Task: estimate the ωB97M-V//ωB97X-D3(BJ) result for gaseous Zn(NHMe) (name: (methylamido)zinc) (remark: spin-contaminated).
Answer: Zn 4s contribution to the orbital from which the electron is removed in vertical ionisation 41 %, N 2p contribution to the orbital from which the electron is removed in vertical ionisation 40 %, H 1s contribution to the orbital from which the electron is removed in vertical ionisation 4 %, fraction of the vertically ionized orbital outside the occupied free-atom shells 10 % and RMS radius of the orbital vacated by vertical ionization 2.0 Å